Computed values

rutile TiO2 (P42/mnm), Co on Ti's site, net spin 2 μB at charge +1 and 1 μB at charge 0 / DD-r2SCAN (remark: one charge is never the lowest (negative U); the same atoms are lower as another defect; depends on the cell's size; such barriers missed their lab check, and real ones can be far lower) / classical capture barrier from the configuration-coordinate curves (electron capture at charge +1): 1.45 eV
2H-AlN, aluminum on the nitrogen site, net charge +4 e / r2SCAN (remark: metastable, as the same atoms form a lower defect) / Bader charge of Al (mean over 3 atoms 3.1 Å from the defect's centre): 2.40 e / Bader charge of N (one atom 3.5 Å from the defect's centre): -2.39 e / Bader charge of N (mean over 2 atoms 3.7 Å from the defect's centre): -2.39 e / Bader charge of N (one atom 3.9 Å from the defect's centre): -2.39 e / Bader charge of N (one atom 4.4 Å from the defect's centre): -2.45 e